{"formula": "Y3Rh2In3", "sg": "P-62m", "xc": "r²SCAN", "shortest Y–Rh distance [Å]": 2.92, "shortest Rh–In distance [Å]": 2.94}
{"formula": "RuIrP", "sg": "F-43m", "xc": "r²SCAN", "enthalpy of formation [eV/atom]": -0.4}